DFT results

Compound; Method; Remark; BDE at 0 K [eV]
dissociation of gaseous AlCl₃(CO) into AlCl₃ and CO; B2GP-PLYP-D3(BJ)//ωB97X-D3(BJ); not checked against measurements; 0.51